{"formula": "Ir atom dissolved interstitially in amorphous In2O3", "case": "q = -1, ensemble mean over amorphous models, lowest-energy site in each", "xc": "r2SCAN meta-GGA", "remark": "a learned potential made the glass", "Q_B(Ir) [e]": 0.47, "total magnetic moment [Bohr magnetons]": 0.0}
{"formula": "molybdenum phosphide", "sg": "P-6m2", "case": "migration of the Ir interstitial", "xc": "r2SCAN meta-GGA", "Bader atomic charge of iridium in the transition-state configuration [e]": -0.52, "μ(Ir) at the transition state [Bohr magnetons]": 0, "defect relaxation volume in the saddle-point configuration [Å3]": 24.2, "shortest Ir–Mo separation in the transition-state geometry [Å]": 2.35, "shortest Ir–P separation in the transition-state geometry [Å]": 2.36}
{"formula": "tantalum nitride", "sg": "P-6m2", "case": "Ir diffusing by the vacancy mechanism, substitutional on the Ta site, paired with V_Ta", "xc": "r2SCAN meta-GGA", "iridium Bader net charge in the minimum-energy state [e]": 0.27, "local magnetic moment on Ir in the most stable configuration [Bohr magnetons]": 0, "relaxation volume in the lowest-energy state [Å3]": -2.6, "nearest iridium-nitrogen separation in the lowest-energy state [Å]": 1.97}